GGA-PBEsol run on orthorhombic Hf₂CeKO₆ (Amm2, No. 38), under 15 GPa pressure finished: volume = 12.5 Å³ per atom
LDA run on trigonal Zn₆HgPbS₈ (P3m1, No. 156), fixed CdHgZn₆S₈ cell finished: direction-averaged hole mass mh (harmonic mean) = 0.459 m_e
GGA-PBEsol run on alpha-GeTe (R3m) finished: lowest optical phonon frequency at Γ (imaginary shown as negative) = 73.20 cm^-1
GGA-PBEsol run on Al5PAs4 (I-4), -3% biaxial strain in the (001) plane finished: cell parameter a = 8.646 Å, c = 5.804 Å, theoretical density = 3.563 g cm⁻³, mean nearest-neighbor separation = 2.394 Å, shortest As–neighbor distance in the first coordination shell = 2.431 Å, maximum distance from As to its first-shell neighbors = 2.436 Å
LDA run on orthorhombic Zr₂SrBaO₆ (Pmm2, No. 25) finished: volume = 14.1 Å³ per atom
rSCAN run on hexagonal In₂CuGeO₆ (P6̄m2, No. 187) finished: DOS near EF (about ±0.2 eV) = 0.081 states/eV per atom, spin polarization near EF = -46.91 %, highest spin magnetic moment among all atomic sites = 0.732 Bohr magnetons
RPBE run on hexagonal InAg₃Eu₄As₄ (P6̄m2, No. 187), under 1 GPa pressure (remark: doubtful) finished: DOS near EF (about ±0.4 eV) = 0.289 states/eV per atom, spin polarization near EF = 22.85 %
HSE06 run on Rb2VNbO6 (Fm-3m), on the lattice of Rb2TaNbO6 finished: calculated minimum direct energy gap = 1.490 eV